Calculated properties

[DFT (r2SCAN)] ZnPt2Sc in No. 225: heat of formation = -1.0 eV per atom
[PET-OMat-S (machine-learned potential)] AgCuMgI4 in No. 5: volume = 36 Å³/atom
[PBE0] C4H6N6S3 in C2/c: calculated band gap Eg = 3.5 eV
[MACE-MPA-0 (machine-learned potential)] GaHg2AuTe4 in No. 82: heat of formation = -0.2 eV per atom
[DFT-PBEsol] Co2Zr3Sc2 in No. 12: calculated band gap Eg = 0.0 eV
[hybrid DFT (HSE06)] Rb2TlAuH6 in Fm-3m: calculated band gap Eg = 0.0 eV
[DFT (LDA)] Al2CoFe in No. 123 (remark: doubtful): total magnetic moment per atom = 0.1 μB per atom
[DFT (LDA)] cubic perovskite lanthanum ferrite: density of electronic states g(E) within roughly 0.2 eV on either side of the Fermi level = 0.523 states/eV per atom, spin polarization ratio near the Fermi energy = -59.63 %, maximum local spin moment = 2.520 μ_B; vs measured: LaFeO3 (Pnma): ordered moment 4.6 μB (for Fe)